DFT results

When intermetallic ScPdCuAl (F-43m, #216) is calculated with r²SCAN, the interband ε2 (0.5 eV) is 71, the interband ε2 (0.75 eV) is 33, the interband ε2 (1 eV) is 20, the interband ε2 (1.25 eV) is 34, the interband ε2 (1.5 eV) is 19 and the interband ε2 (2 eV) is 7.1.